Calculated properties

zinc-blende SiC, substitutional Ag on the Si site, net spin 2 μB at charge -1 and 1 μB at charge -2 by r2SCAN + one-dimensional multiphonon theory with HSE06 coupling (remark: the spin is unsure; one charge would lose its carrier to a band; from an extrapolated curve; other routes probably dominate; such values missed their lab check badly, and real capture can be far faster) → σp(T = 300 K) for direct multiphonon capture of a hole at a defect of charge -2 8.2e-24 cm²